* diamond-cubic Ge (Fd-3m), H on Ge's site: DFT-HSE06 shortest H–Ge separation, defect charge 0 1.56 Å, distance of the H atom from the lattice site, charge 0 0.99 Å, shortest H–Ge separation, defect charge -1 1.58 Å, distance of the H atom from the lattice site, charge -1 1.05 Å, shortest H–Ge separation, defect charge -2 1.58 Å, distance of the H atom from the lattice site, charge -2 1.05 Å